Computed values

tetragonal Pt5InP (P4/mmm, #123), neutral vacant Pt site, 1a site (0, 0, 0), Pt-rich conditions by DFT (r2SCAN) => ΔE_f without atomic relaxation 0.87 eV, net moment change 0.0 Bohr magnetons
tetragonal YBiV2O8 (I-4m2, #119), neutral vacant Y site, at the Y-rich extreme by DFT (r2SCAN) => ΔE_f without atomic relaxation 17.14 eV, net moment change 1 Bohr magnetons
CrVO4-type TiPO4 (Cmcm, #63), neutral vacant P site, at the P-rich extreme by r²SCAN+U => ΔE_f without atomic relaxation 14.04 eV, net moment change 1 Bohr magnetons
tetragonal In2SbAs (P-4m2, #115), neutral vacant Sb site, at the Sb-rich extreme by r²SCAN+rVV10 => ΔE_f without atomic relaxation 3.14 eV
monoclinic HfTi5N5 (C2/m, #12), neutral vacant Hf site, at the Hf-rich extreme by DFT (r2SCAN) => ΔE_f without atomic relaxation 4.76 eV
triclinic InGa3O6 (P-1, #2), neutral vacant Ga site, Wyckoff position 2i (0.11, 0.17, 0.71), Ga-rich limit by DFT (r2SCAN) => ΔE_f without atomic relaxation 10.23 eV, net moment change 1 Bohr magnetons
monoclinic HfTe3 (P2_1/m, #11), neutral vacant Hf site, at the Hf-rich extreme by r²SCAN+rVV10 => ΔE_f without atomic relaxation 4.94 eV
Ta2NbRh9 (P4/mmm), neutral Nb vacancy, Nb-rich by DFT (r2SCAN) => ΔE_f without atomic relaxation 4.46 eV, net moment change 0.0 Bohr magnetons